DFT results

compound, symmetry, case, method, remark, net moment [μB per atom], experimental value
(101)-oriented tetragonal Co₂Pt₃Rh surface, #123, 5.3 Å film, PBE, -, 0.92, -
tetragonal AlCoFe₂, #123, -, BLYP, -, 1.39, -
(11-20)-oriented trigonal As₂Mn₂Sr surface, #164, 4.0 Å film, PBE, not the ground state, 1.39, -
hexagonal Gd2O3, P-3m1, "(0001) surface, 11.9 Å film", PBE, -, 2.80, -
triclinic Mo₂O₈TiV, #2, -, PBEsol, -, 0.05, -
(11-20)-oriented hexagonal Cr₂SbTe surface, #187, 6.0 Å film, LDA, -, 1.58, -
hexagonal CoGeTi, #189, -, PBEsol, -, 0.05, -
(100)-oriented tetragonal NbO₄Ti surface, #119, 5.9 Å film, PBEsol, -, 0.01, -
protactinium diantimonide, -, "(100) film, about 9 Å thick, with Pb for the outermost Sb", PBEsol, doubtful, 0.22, -
Co2PtAl, I4/mmm, "(100) surface, 3.6 Å film", PBEsol, -, 0.80, -
tetragonal neodymium cuprate, #139, -, HSE06, doubtful, 0.71, -
α-terbium metal, -, -, PBE, not the ground state, 5.98, saturation moment per atom 9.33 μB (observed saturation moment)
1T-vanadium ditelluride, #164, "sheet, 3 layers", r2SCAN+rVV10, -, 0.44, -
rhombohedral Cl₂NiO₈, #148, -, LDA+U, -, 0.18, -
L12 FePd₃, -, -, PBEsol, -, 1.08, "saturation moment per atom 1 μB (Cu3Au type, approximate value)"
cubic CoCu₂, #225, -, rev-vdW-DF2, -, 0.56, -